tetragonal intermetallic Sc<sub>5</sub>Ni<sub>4</sub>Pd (P4/mmm, no. 123)
functional: r2SCAN
interband ε2 (3 eV): 11
interband ε2 (5 eV): 11

orthorhombic intermetallic MnCo<sub>5</sub> (Cmmm, no. 65)
functional: r2SCAN
interband ε2 (0.5 eV): 40
interband ε2 (0.75 eV): 30
interband ε2 (1 eV): 30
interband ε2 (1.25 eV): 30
interband ε2 (1.5 eV): 28
interband ε2 (2 eV): 21

tetragonal intermetallic YAgGa<sub>2</sub>Al (I-4m2, no. 119)
functional: r2SCAN
interband ε2 (3 eV): 14
interband ε2 (5 eV): 7.6

monoclinic intermetallic Ca<sub>8</sub>PtAg<sub>2</sub> (C2/m, no. 12)
functional: r2SCAN
interband ε2 (3 eV): 3.3
interband ε2 (5 eV): 3.5

tetragonal intermetallic Ta<sub>5</sub>Nb<sub>3</sub> (P4/mmm, no. 123)
functional: r2SCAN
interband ε2 (3 eV): 18
interband ε2 (5 eV): 20

orthorhombic intermetallic Ba<sub>3</sub>Mg<sub>2</sub>In<sub>9</sub> (Immm, no. 71)
functional: r2SCAN
interband ε2 (3 eV): 13
interband ε2 (5 eV): 3.2

hexagonal hafnium selenide Hf<sub>3</sub>Se<sub>4</sub> (P6<sub>3</sub>/m, no. 176)
functional: r2SCAN
interband ε2 (0.5 eV): 32
interband ε2 (0.75 eV): 30
interband ε2 (1 eV): 26
interband ε2 (1.25 eV): 25
interband ε2 (1.5 eV): 11
interband ε2 (2 eV): 5.5

VCoIr (P63/mmc)
functional: r2SCAN
interband ε2 (3 eV): 35
interband ε2 (5 eV): 9.5

rhombohedral intermetallic Ti<sub>2</sub>Pt<sub>3</sub>Cu<sub>3</sub> (R32, no. 155)
functional: r2SCAN
interband ε2 (3 eV): 21
interband ε2 (5 eV): 9.2

HfPdAu2 (Pmmn)
functional: r2SCAN
interband ε2 (3 eV): 17
interband ε2 (5 eV): 12

Mg8Ir4B (Fd-3m)
functional: r2SCAN
interband ε2 (0.5 eV): 60
interband ε2 (0.75 eV): 43
interband ε2 (1 eV): 33
interband ε2 (1.25 eV): 24
interband ε2 (1.5 eV): 21
interband ε2 (2 eV): 24

monoclinic Nb<sub>2</sub>Te<sub>2</sub>S (P2<sub>1</sub>/m, no. 11)
functional: r2SCAN
interband ε2 (0.5 eV): 33
interband ε2 (0.75 eV): 14
interband ε2 (1 eV): 8.9
interband ε2 (1.25 eV): 9.5
interband ε2 (1.5 eV): 9.4
interband ε2 (2 eV): 11

hexagonal Nb<sub>4</sub>SnC<sub>2</sub>As (P-6m2, no. 187)
functional: r2SCAN
interband ε2 (3 eV): 14
interband ε2 (5 eV): 12

orthorhombic titanium tantalum phosphide TiTaP (Pnma, no. 62)
functional: r2SCAN
interband ε2 (0.5 eV): 66
interband ε2 (0.75 eV): 45
interband ε2 (1 eV): 34
interband ε2 (1.25 eV): 30
interband ε2 (1.5 eV): 29
interband ε2 (2 eV): 25

tetragonal intermetallic LaScAu (P4/nmm, no. 129)
functional: r2SCAN
interband ε2 (0.5 eV): 33
interband ε2 (0.75 eV): 21
interband ε2 (1 eV): 19
interband ε2 (1.25 eV): 21
interband ε2 (1.5 eV): 22
interband ε2 (2 eV): 23

orthorhombic intermetallic LaY<sub>2</sub>Au<sub>6</sub> (Immm, no. 71)
functional: r2SCAN
interband ε2 (3 eV): 9.3
interband ε2 (5 eV): 7.0

Hf15In4Al (P4/mmm)
functional: r2SCAN
interband ε2 (0.5 eV): 57
interband ε2 (0.75 eV): 56
interband ε2 (1 eV): 56
interband ε2 (1.25 eV): 43
interband ε2 (1.5 eV): 31
interband ε2 (2 eV): 22

orthorhombic intermetallic Y<sub>2</sub>Ni<sub>4</sub>In<sub>3</sub> (Cmce, no. 64)
functional: r2SCAN
interband ε2 (0.5 eV): 85
interband ε2 (0.75 eV): 43
interband ε2 (1 eV): 27
interband ε2 (1.25 eV): 26
interband ε2 (1.5 eV): 23
interband ε2 (2 eV): 15

cubic intermetallic Zr<sub>6</sub>Os<sub>7</sub>Ga<sub>16</sub> (Fm-3m, no. 225)
functional: r2SCAN
interband ε2 (3 eV): 10
interband ε2 (5 eV): 12

SrEu2SbBr3 (P4/mmm)
functional: r²SCAN+rVV10
interband ε2 (3 eV): 2.7
interband ε2 (5 eV): 3.6

orthorhombic intermetallic La<sub>3</sub>Ag<sub>3</sub>Ga<sub>2</sub> (Cmcm, no. 63)
functional: r2SCAN
interband ε2 (0.5 eV): 67
interband ε2 (0.75 eV): 58
interband ε2 (1 eV): 42
interband ε2 (1.25 eV): 30
interband ε2 (1.5 eV): 22
interband ε2 (2 eV): 15

cubic scandium iridium antimonide ScIrSb (F-43m, no. 216)
functional: r2SCAN
interband ε2 (3 eV): 14
interband ε2 (5 eV): 14

cubic rhodium chromium germanide Rh<sub>2</sub>CrGe (Fm-3m, no. 225)
functional: r2SCAN
interband ε2 (3 eV): 13
interband ε2 (5 eV): 14

orthorhombic intermetallic CaCu<sub>3</sub>Al<sub>2</sub> (Cmmm, no. 65)
functional: r2SCAN
interband ε2 (0.5 eV): 110
interband ε2 (0.75 eV): 59
interband ε2 (1 eV): 24
interband ε2 (1.25 eV): 16
interband ε2 (1.5 eV): 11
interband ε2 (2 eV): 8.8